KRbCu₂ZrTe₄ (P2, No. 3) | SG4 | mean electron effective mass 0.52 electron masses
NaBaSb (P4/nmm, No. 129) | vdW-DF3-opt2 | mean electron effective mass 0.27 electron masses
KSeO₄ (P-1, No. 2) | PBEsol | mean electron effective mass 1.35 electron masses
In₂Ga₂Al₃N₇ (R3m, No. 160) | PBEsol | mean electron effective mass 0.16 electron masses
InFeF₆ (P-1, No. 2) | r²SCAN+rVV10 (remark: doubtful) | mean electron effective mass 8.52 electron masses
NaHgBiBr₃Cl₃ (P1, No. 1) | LDA | mean electron effective mass 1.44 electron masses
tristrontium tungstate (Sr₃WO₆) (C2/m, No. 12) | r2SCAN | mean electron effective mass 0.99 electron masses
Mg₂GeTe₄ (I-42m, No. 121) | r2SCAN | mean electron effective mass 0.60 electron masses
MgGa₂PbN₄ (I-42m, No. 121) | r2SCAN | mean electron effective mass 0.12 electron masses
P₂Se (P2₁/m, No. 11) | r²SCAN+D3(BJ) | mean electron effective mass 0.22 electron masses
RbAgPbF₆ (P312, No. 149) | r²SCAN+SOC | mean electron effective mass 0.97 electron masses
BaSrSnS4 (Ama2) | PBEsol | mean electron effective mass 0.44 electron masses
CaSn2Se3 (Immm) | PBEsol | mean electron effective mass 0.16 electron masses
Al₄SiO₈ (C2/m, No. 12) | N12 | mean electron effective mass 0.44 electron masses
Mg₅ZnSSe₂Te₃ (Pm, No. 6) | r²SCAN+D4 | mean electron effective mass 0.22 electron masses
Ca₆SeS₅ (C2/m, No. 12) | r2SCAN (remark: doubtful) | mean electron effective mass 0.42 electron masses
strontium zinc oxide (SrZnO₂) (R-3m, No. 166) | r²SCAN+D4 | mean electron effective mass 0.54 electron masses
Cd₂SnSSe₂ (P3m1, No. 156) | HLE17 | mean electron effective mass 0.85 electron masses
RbMgBi (P4/nmm, No. 129) | TPSS | mean electron effective mass 0.07 electron masses
Cd₃Hg₂Te₅ (Imm2, No. 44) | r2SCAN | mean electron effective mass 0.04 electron masses
NaSr₂CsCl₆ (R3, No. 146) | vdW-DF2 | mean electron effective mass 0.43 electron masses
SrPdBr₆ (R-3m, No. 166) | mBEEF (remark: doubtful) | mean electron effective mass 0.32 electron masses
Si2SeS3 (P21) | r²SCAN+D3(BJ) | mean electron effective mass 0.58 electron masses
Rb2TeBr4 (I4/mmm) | r2SCAN | mean electron effective mass 0.67 electron masses
Sc2YAlN4 (P3m1) | PBEsol | mean electron effective mass 0.35 electron masses
InB3N4 (Cm) | OFR2 | mean electron effective mass 0.35 electron masses
Si5C4Ge (I-4) | HSE06 (remark: doubtful) | mean electron effective mass 0.25 electron masses
Be2Si2Bi3Sb (C2) | HSE06 | mean electron effective mass 0.16 electron masses
Cs2KRhH6 (Fm-3m) | LDA | mean electron effective mass 0.83 electron masses
In₅Al₃Sb₈ (R3m, No. 160) | r2SCAN | mean electron effective mass 0.04 electron masses
Cd₅SSe₃Te (Imm2, No. 44) | r2SCAN | mean electron effective mass 0.10 electron masses
RbNaTeCl₆ (P312, No. 149) | AK13 (remark: doubtful) | mean electron effective mass 6.34 electron masses